Simulation summary

[r2SCAN meta-GGA] tetragonal Hf₃RuRh₂ [P4/mmm, #123], pressure: 4 GPa: density of states within about 0.2 eV of the Fermi level = 0.673 states/eV per atom
[DFT-LDA] tetragonal RhPd [I4₁/amd, #141]: density of states within about 0.2 eV of the Fermi level = 1.772 states/eV per atom, mean Fermi velocity = 2.945 10⁵ m/s
[DFT-LDA] monoclinic RhAg₃Cu₄ [P2/m, #10]: density of states within about 0.2 eV of the Fermi level = 0.458 states/eV per atom
[r2SCAN meta-GGA] Pd3Ga [P63/mmc]: density of states within about 0.2 eV of the Fermi level = 0.787 states/eV per atom
[r²SCAN+D3(BJ)] trigonal Zr₂TiS₂Se₄ [P3m1, #156], ε_biax = -2% in the (0001) plane: density of states within about 0.2 eV of the Fermi level = 0.114 states/eV per atom, energy relative to the unstrained cell = 8.907 meV/atom, mean in-plane stress, positive in tension = -3.007 GPa
[DFT-LDA] tetragonal Re₄FeAl₅ [P4/mmm, #123]: density of states within about 0.2 eV of the Fermi level = 1.056 states/eV per atom
[DFT (PBEsol)] tetragonal TiPt [P4/nmm, #129]: density of states within about 0.2 eV of the Fermi level = 1.106 states/eV per atom, mean Fermi velocity = 3.204 10⁵ m/s
[WC] orthorhombic Mn₂Mo₂Cr₃Ru [Pmmm, #47], pressure: 3 GPa (remark: doubtful): density of states within about 0.2 eV of the Fermi level = 0.974 states/eV per atom, spin polarisation near the Fermi level = 49.15 %, largest spin moment on one atom = 2.767 μB
[HISS] tetragonal Y₂MnZn₄Ga₃ [P4̄m2, #115]: density of states within about 0.2 eV of the Fermi level = 0.279 states/eV per atom, spin polarisation near the Fermi level = -1.49 %, largest spin moment on one atom = 4.466 μB
[DFT (PBEsol)] trigonal Ti₂PdNi₃Al₂ [P3m1, #156], +1% uniaxial deformation along [11̄00]: density of states within about 0.2 eV of the Fermi level = 0.712 states/eV per atom, energy relative to the unstrained cell = 0.802 meV/atom, uniaxial stress, positive in tension = 1.952 GPa
[DFT (PBEsol)] HfMnCoPt [Pmmm], +0.5% biaxial strain in the (001) plane: density of states within about 0.2 eV of the Fermi level = 0.630 states/eV per atom, mean Fermi velocity = 3.588 10⁵ m/s, spin polarisation near the Fermi level = -64.37 %, largest spin moment on one atom = 3.142 μB, energy relative to the unstrained cell = 0.630 meV/atom, mean in-plane stress, positive in tension = 1.348 GPa
[MS0] LaPt2P [Cmmm]: density of states within about 0.2 eV of the Fermi level = 0.594 states/eV per atom
[r2SCAN meta-GGA] MnNi2Al [Cmmm], on the lattice of MnPt2Al: density of states within about 0.2 eV of the Fermi level = 0.417 states/eV per atom, mean Fermi velocity = 5.725 10⁵ m/s, spin polarisation near the Fermi level = -5.41 %, largest spin moment on one atom = 4.061 μB
[MS1] tetragonal Y₂MnNi₄Sb₃ [P4̄m2, #115]: density of states within about 0.2 eV of the Fermi level = 0.536 states/eV per atom, spin polarisation near the Fermi level = 1.27 %, largest spin moment on one atom = 3.831 μB
[rMS-RPBEl] HfPd2NiGe2 [P-4m2], on the lattice of TiPd2NiGe2: density of states within about 0.2 eV of the Fermi level = 0.640 states/eV per atom
[HSE06 hybrid DFT] alpha-molybdenum monoboride, pressure: 2 GPa: density of states within about 0.2 eV of the Fermi level = 0.268 states/eV per atom
[rVV10] 2H-tantalum ditelluride [P6₃/mmc, #194]: density of states within about 0.2 eV of the Fermi level = 1.000 states/eV per atom
[DFT-LDA] tetragonal Y₃Os₂Au [P4/mmm, #123]: density of states within about 0.2 eV of the Fermi level = 0.437 states/eV per atom
[AM05+SOC] Au2NiSn [P4/mmm]: density of states within about 0.2 eV of the Fermi level = 0.614 states/eV per atom
[DFT (PBEsol)] tetragonal Ta₃Al₄ [I4/mmm, #139], at the lattice parameters of Mo₃Al₄: density of states within about 0.2 eV of the Fermi level = 0.687 states/eV per atom
[DFT (PBEsol)] CrRuFeAl [F-43m]: density of states within about 0.2 eV of the Fermi level = 0.854 states/eV per atom, mean Fermi velocity = 1.433 10⁵ m/s, spin polarisation near the Fermi level = 87.34 %, shear modulus (Hill average) = 117.8 GPa, Young's modulus (Hill average) = 303.9 GPa, elastic constant C11 = 393.5 GPa
[OFR2] hexagonal LaHgPb [P6₃mc, #186]: density of states within about 0.2 eV of the Fermi level = 0.594 states/eV per atom
[r²SCAN+SOC] orthorhombic LaLu₅IrSe₂ [Amm2, #38]: density of states within about 0.2 eV of the Fermi level = 0.692 states/eV per atom
[optB88-vdW] rhombohedral PdCu₂Zn₂ [R3̄m, #166]: density of states within about 0.2 eV of the Fermi level = 0.256 states/eV per atom
[DFT (PBEsol)] orthorhombic Al₅AsSe₄ [Immm, #71]: density of states within about 0.2 eV of the Fermi level = 0.312 states/eV per atom
[r2SCAN meta-GGA] orthorhombic TiZr₂N [Immm, #71]: density of states within about 0.2 eV of the Fermi level = 0.643 states/eV per atom, mean Fermi velocity = 3.164 10⁵ m/s
[SCAN+rVV10] tetragonal Al₄Ni₃Ag [P4̄m2, #115], ε = +1.6% along [001], all other strain components zero: density of states within about 0.2 eV of the Fermi level = 0.323 states/eV per atom
[MS1] trigonal Hf₂ZrSe₃Te₃ [P3m1, #156]: density of states within about 0.2 eV of the Fermi level = 0.197 states/eV per atom
[DFT (PBEsol)] monoclinic CuZr [Cm, #8], -1.5% uniaxial deformation along [001]: density of states within about 0.2 eV of the Fermi level = 0.988 states/eV per atom, energy relative to the unstrained cell = -0.225 meV/atom, uniaxial stress, positive in tension = -0.116 GPa
[AM05] tetragonal Ru₄CuAl₅ [P4/mmm, #123], +1.5% uniaxial deformation along [100]: density of states within about 0.2 eV of the Fermi level = 0.609 states/eV per atom
[HSE06 hybrid DFT] trigonal Mn₃Fe₂Pt [P3m1, #156] (remark: not the ground state): density of states within about 0.2 eV of the Fermi level = 0.456 states/eV per atom, spin polarisation near the Fermi level = -43.32 %, largest spin moment on one atom = 4.125 μB
[DFT (PBEsol)] CrPd4Au3 [I4/mmm]: density of states within about 0.2 eV of the Fermi level = 0.733 states/eV per atom, spin polarisation near the Fermi level = 58.75 %, largest spin moment on one atom = 3.017 μB, magnetocrystalline anisotropy (positive for an easy axis) = -0.126 meV/atom, magnetocrystalline anisotropy per volume (positive for an easy axis) = -1.323 MJ/m³, orbital moment of the most magnetic element = 0.006 μB